First-principles data

1. bare NiAl(110), surface Ni atom (bonded to 6 Al and 4 Ni, and to Mo of the adsorbate; 0.3 Å below the adsorbate-free surface's top heavy atom) beside intact adsorbed MoO2Cl2, coverage 1.08 per nm²: r2SCAN+rVV10 shortest Ni–Al bond length 2.32 Å, Ni-Al bond length (max) 2.66 Å, shortest Ni–Ni bond 2.65 Å, longest Ni-Ni bond distance 3.03 Å, surface–adsorbate Ni–Mo bond length 2.23 Å
2. hydrolysis of the Si–F bond of Si(OH)F2-F in water, in neat water with 3 additional explicit waters, associative route: PBE0-D3(BJ)/SMD//B3LYP-D4 (remark: this method missed its lab check; the change with temperature is unreliable) log10(k_Eyring/s⁻¹) per bond at 80 °C in pure water 6.8, log10(k_Eyring/s⁻¹) per bond at 160 °C in pure water 6.4
3. clean C54-TiSi2(001), tetrakis(dimethylamido)hafnium adsorbed on a full inhibitor layer of (dimethylamino)trimethylsilane (bound by SiMe3(NMe2) → SiC3H9* + C2H6N*; 1.3 per nm²), simulation cell cross-section 1.57 nm²: rev-vdW-DF2//r2SCAN+rVV10 (remark: not checked against measurements; the slab has a lower form) molecular adsorption energy, E(surface + molecule) − E(surface) − E(molecule) -0.63 eV
4. Al(CH3)3I(ads) → Al(CH3)3(ads) + I(ads) on Al-terminated Al3Ti(110): harmonic transition-state theory on r2SCAN+rVV10//rev-vdW-DF2 (remark: the same calculation in rev-vdW-DF2 missed its lab check on barriers; only an estimate, as no saddle converged) log₁₀ of the forward rate constant kf (s⁻¹) at 200 °C 11.7, log₁₀ of the forward rate constant kf (s⁻¹) at 300 °C 12.0, log₁₀ of the forward rate constant kf (s⁻¹) at 400 °C 12.3, log10 of the reverse reaction rate per site in s⁻¹ at unit coverages and 300 °C 8.2
5. gas-phase dissociation LaCl3(NCMe)⁻ → LaCl2(NCMe) + Cl⁻, NCMe: acetonitrile: ωB97M-V//ωB97X-D3(BJ) (remark: not checked against measurements) energy of dissociation at 0 K 2.80 eV
6. m-ZrO2(-111) hydroxylated with 4.5 bridging OH nm⁻², reaction O-H* + MoO2Cl2 → O-MoO2Cl* + HCl at a full inhibitor layer of acetylacetone (enol) (bound by Hacac + OH* → C5H7O2* + H2O; 3.0 per nm²), less one molecule per cell,, 10 Pa gas pressure, 1.33 nm² cell: transition-state theory on r2SCAN+rVV10 (remark: not checked against measurements; from a constrained structure, not a true saddle; the reference layer relaxed to a lower form; with estimated vibrations) log10 of the net rate per site in s⁻¹ at 250 °C, for this reaction in the absence of competing ones 4.2, log10 of the net rate per site in s⁻¹ at 400 °C, for this reaction in the absence of competing ones 4.2, log10 of the net rate per site in s⁻¹ at 550 °C, for this reaction in the absence of competing ones 4.1
7. Al(CH3)3Br(ads) → Al(CH3)3(ads) + Br(ads) on Al-terminated Al3Ta(110): RPBE//rev-vdW-DF2 (remark: this method puts whole depositions too far uphill) reaction energy with each species adsorbed separately -0.21 eV
8. Si:B (Fd-3m, [B] = 7.7×10²⁰ cm⁻³, 1.56% of Si sites), neutral dopants arranged periodically, fixed undoped r2SCAN cell, without spin-orbit interaction: HSE06 on r2SCAN geometries (remark: this method missed its lab check) calculated bandgap shift upon doping, measured between the host-like band edges -0.039 eV
9. the gas-phase reaction Cu(dmap)2 → Cu(CH3N(CH3)CH2CHO)(dmap) + CH3, dmap: 1-dimethylamino-2-propoxide: a collision-limit estimate on PBE0-D3(BJ) with Lindemann falloff (remark: not checked against measurements; a species has a lower, rearranged form) log10 of the upper limit to the rate constant in s⁻¹ at 300 °C in 100 Pa of N2 -6.2
10. amorphous HfO2 with 6.7 F/nm², reaction Hf(HCOO)2* + 2 F* → Hf vacancy + HfF2(HCOO)2(g) at a top Hf atom (originally bonded to 5 F and 1 O), 1.19 nm^2 surface supercell: ωB97M-V//r2SCAN+rVV10 (remark: not checked against measurements; one patch of a glass that a learned potential made; the surface is metastable, as it has a lower form) energy change on desorption of the etch product 5.64 eV
11. Si(001)-2×1 with all other surface sites capped by H, band of the rock of SiH3 bonded to Ge (4 modes per cell) at the reacting site after the step Si2H6(g) → SiH3* + SiH3* (at neighbouring atoms of two dimers in one row (bare Ge and bare Ge)), supercell cross-section 2.4 nm²: r2SCAN+rVV10 (remark: not checked against measurements; this method's intensities are noisy on Si and Ge, and weak ones by twofold or more; the product may have lower forms) absolute IR intensity A per cell (E-field perpendicular to the surface) 2.0 km/mol
12. SiH3CH3(ads) → SiH2CH3(ads) + H(ads) on Si-terminated Mo3Si(110): rev-vdW-DF2 (remark: this method missed its lab check) energy barrier for the surface reaction from the adsorbed initial state 0.31 eV, Ea,app (from the gas-phase reactant) -1.12 eV
13. gaseous InMeF, name: fluoro(methyl)indium: binary-encounter-Bethe (BEB) theory on Hartree-Fock orbitals with an ωB97M-V threshold (remark: not checked against measurements) maximum total ionisation cross section by electron impact 7.78 Å², position of the maximum in the electron ionisation cross-section 86 eV
14. zincite (zinc(II) oxide), Al_Zn–V_Zn, charge +1, spin 1, about Cs symmetry, nucleus: O with 4 Zn at 1.95 to 1.98 Å, 3.03 Å from the atom with the most spin, mean of 2 alike: r2SCAN on HSE06 geometries electric quadrupole interaction constant eQV_zz/h of O-17 -0.68 MHz, Voronoi spin population of the atom 0.041 electrons
15. Si:C (Fd-3m, [C] = 2.3×10²⁰ cm⁻³, 0.463% of Si sites), neutral dopants arranged periodically, fixed undoped r2SCAN cell, without spin-orbit interaction: LAK on r2SCAN geometries (remark: not checked against measurements) CB velocity ratio (doped/undoped, corrected for zone folding, at the EF expected for 1 e⁻ per dopant) 0.98, spectral weight of the unfolded conduction band at the hypothetical EF for n = N_dopant 97 %, site-projected CB weight on C (at the filling level for 1 electron/dopant) 0.9 %, fraction of the conduction band on the replaced host atom prior to doping, at the filling level for one electron per dopant 0.5 %
16. gas-phase reaction cyclo[CH(CH3)CH2CH2CH2CH2CH2] → cyclo[CH2CH2CH2CH2CH2CH] + CH3: a collision-limit estimate on ωB97M-V//PBE0-D3(BJ) with Lindemann falloff (remark: not checked against measurements) log10 of the upper limit to the rate constant in s⁻¹ at 300 °C in 100 Pa of N2 -14.6
17. Cu (Fm-3m), cleavage through a sheet of Pb on Cu sites in the (111) plane, 4.52 Pb per nm² or 1 per 4 primitive cells of the plane, neutral cell, cut between atomic planes 2.06 Å apart: DFT-r2SCAN cohesive stress at a rigid separation of 0.25 Å 12.4 GPa, cohesive stress at a rigid separation of 0.45 Å 14.2 GPa, cohesive stress at a rigid separation of 0.65 Å 13.4 GPa, cohesive stress at a rigid separation of 0.9 Å 11.3 GPa, cohesive stress at a rigid separation of 1.4 Å 6.76 GPa, cohesive stress at a rigid separation of 2.2 Å 2.33 GPa
18. gaseous AlCl2(SMe), name: dichloro(methanethiolato)aluminium: binary-encounter-Bethe (BEB) theory on Hartree-Fock orbitals with an ωB97M-V threshold (remark: not checked against measurements) maximum total ionisation cross section by electron impact 14.9 Å², position of the maximum in the electron ionisation cross-section 68 eV
19. wurtzite-type Al0.67Sc0.33N doped with silicon on 4.17% of the cation sites and carbon on 4.17% of the anion sites, σ = 0, single SQS configuration, Al30Sc16Si2C2N46: r2SCAN+rVV10 mean Bader net atomic charge on aluminum 2.49 e, mean Bader net atomic charge on scandium 1.88 e, mean Bader net atomic charge on silicon 3.10 e, mean Bader net atomic charge on nitrogen -2.29 e, mean Bader net atomic charge on carbon -2.91 e
20. amorphous In-Ga-Zn-O (In:Ga:Zn = 5:1:3), O atom (bonded to 1 Ga and 2 Zn; 3.74 Å from the defect) at interstitial H (charge -1; as a hydroxyl; nearest metals Zn at 2.4 Å, Ga at 2.5 Å, In at 2.6 Å, In at 2.7 Å and In at 2.8 Å): DFT-r2SCAN (remark: not checked against measurements; a learned potential made the glass; metals trap two of the electrons, and in HSE06 such forms are almost never as stable as charge +1; without the cell's charged background, about 0.2 eV higher per unit of positive charge; with the core hole its sign may differ) O 1s binding energy shift in the initial-state approximation, relative to the O mean in the pristine film 0.11 eV, initial-state contribution to the O 1s binding energy shift, referenced to the same atom with no defect present 0.12 eV
21. (1-100) GaN capped with Si3N4, Ga atom (bonded to 4 N at 1.93 to 1.99 Å; 1.7 Å into the GaN from the interface) in a stack: DFT-HSE06 (remark: one small model of the interface) net charge on Ga from ground-state IAO population analysis 0.85 e
22. cubic rhodium aluminide (Pm-3m), (110) facet: rev-vdW-DF2 (remark: not checked against measurements) specific surface energy 1.97 J/m^2
23. solid Hf(C9H18NO)3(NMe2) (C9H18NO has SMILES CC(C)(C)N=C([O-])C(C)(C)C), hypothetical molecular crystal isostructural with the Zr analogue, space group P21/c, 4 f.u. per primitive cell, ordered approximation to a disordered crystal: PBE0-D4//rev-vdW-DF2 (remark: the same calculation in rev-vdW-DF2 missed its lab check on differences between like compounds) electronic sublimation energy (no vibrational corrections) 123.2 kJ/mol, ΔH_sub(298 K) estimated as ΔE_static − 2RT 118.2 kJ/mol, dispersion component (D4) of the static energy of sublimation 151.5 kJ/mol
24. hydroxylated α-Al2O3 (0001) facet with bridge-bonded OH at a surface concentration of 15.3/nm², surface O atom (bonded to H and Al, and to Ta of the adsorbate; donating an H bond to O; 0.8 Å above the adsorbate-free surface's top heavy atom) beside intact adsorbed TaCl5, θ = 0.73 nm⁻²: HSE06 ΔSCF on r2SCAN+rVV10 geometries (remark: its lab check passed, but had no case like this; a bond of the surface opens) oxygen 1s ionisation energy referred to the adsorbate-free surface's vacuum level after calibration against a single measured line 535.80 eV, ΔEB(O 1s) relative to the substrate line 1.65 eV